Calculated properties

NaPbI3 (Pm-3m) was studied in GW (G₀W₀@PBE), where its theoretical bandgap equals 2.1 eV.
BaCa₂MnAs₃ (Pnma, #62) was studied in PBE, where its maximum atom-resolved spin moment equals 3.590 Bohr magnetons.
Within PBEsol, IrNi (Cmmm, #65) is found to have a lowest optical phonon frequency at Γ (imaginary shown as negative) of -119.8 1/cm.
Within PBE, Ta2NbSi6 (C222) (+1.6% biaxial strain in the (001) plane) is found to have a density of electronic states g(E) within roughly 0.2 eV on either side of the Fermi level of 0.358 states/eV per atom, an E(ε) − E(0) of 8.961 meV atom⁻¹ and an avg. in-plane stress (+ = tension) of 6.007 GPa.
Within MACE-MPA-0 (machine-learned potential), BaSr₂Zr₃O₉ (P4/mmm, #123) (remark: without LO-TO splitting) is found to have an ω_max(Γ) of 792 1/cm.
Within PBE0@PBE, MgB2Br8 (P-3m1) is found to have a theoretical direct band gap of 4.085 eV.
Within r2SCAN0, Hf₂TiS₆ (C2/m, #12) (+2% biaxial strain in the (001) plane) is found to have a theoretical direct band gap of 2.264 eV.
InGaSe₂ (P4/mmm, #123) (+1.5% biaxial strain in the (001) plane) was studied in PET-OMAD-S (machine-learned potential), where its lowest optical phonon frequency at Γ (imaginary shown as negative) equals 36.83 1/cm.